{"formula": "hydroxylated wurtzite ZnO(0001), with 5.6 bridging OH per nm²", "case": "etch step *Zn + *OH + HF(g) → *Zn-F + H2O(g) (HF turning OH into H2O), 1.08 nm² slab cell", "xc": "RPBE//r2SCAN+rVV10", "remark": "not checked against measurements; a higher saddle may lie on the way; the polar slab has an unscreened field; the product is barely a minimum; the saddle covers only a later part of the step; the saddle covers only part of the step", "reverse barrier (from the adsorbed products) [eV]": -0.01}
{"formula": "indium-doped wurtzite GaN (33.3% of cation sites)", "case": "(0001) epitaxial film, +3% biaxial strain, alloy modeled by one Ga32In16N48 SQS", "xc": "r2SCAN+rVV10", "effective coordination number of Ga": 4.0, "mean bond length of Ga [Å]": 1.989, "effective coordination number of In": 4.0, "mean bond length of In [Å]": 2.160, "effective coordination number of N": 3.8, "mean bond length of N [Å]": 2.028}
{"formula": "substitutional nitrogen defect (N_O) in a junction of orthorhombic Hf0.5Zr0.5O2 between two W(001) slabs", "case": "in o-Hf0.5Zr0.5O2, 9.0 Å from the electrode surface plane at interface 2, 1 Hf + 2 Zr site coordination, areal density 7.5×10¹³ cm⁻²", "xc": "LAK", "remark": "one site in one model; includes a wider rearrangement of the stack; not checked against measurements", "formation energy at the electrode's Fermi level (against N2 molecules and O2 molecules) [eV]": 3.64}
{"formula": "gaseous Al(OCH3)3", "xc": "ωB97M-V//r2SCAN+rVV10", "remark": "only r2SCAN+rVV10 has a lab check's verdict", "dimerisation energy (per dimer, negative if bound) [eV]": -2.81}